Simulation summary

Compound, Symmetry, System, Functional, Remark, Result
gallium-doped Ge–50% Si alloy grown at 450 °C with a dopant concentration of 10^18.7 cm⁻³, -, -, VASP (PBEsol with hybrid band edges), an upper limit, log10 of the compensating charge per cm³ 12
Sr₂Na₅Sb₃, I4/mmm, -, hybrid DFT (HSE06), -, calculated band gap 1.34 eV
K7LiSc8Cl16F16, C2, -, hybrid DFT (HSE06), -, calculated band gap 6.04 eV
NiTm₂BaO₅(001), P4/mbm, no spin, DFT (r2SCAN), -, surface energy 1.61 J/m²